First-principles data

GGA-PBEsol predicts that O_i⁰ in Sc3Al3WO12 (R3) (38-atom cell) has a total magnetization of the cell of 2 Bohr magnetons and a largest local spin magnetic moment μ_spin of 0.630 Bohr magnetons.
PBEsol+D3(BJ) gives Vac_H⁰ in Li4HF3 (Pm-3m) (32-atom cell) a total magnetization of the cell of 1 Bohr magnetons and a largest local spin magnetic moment μ_spin of 0.116 Bohr magnetons.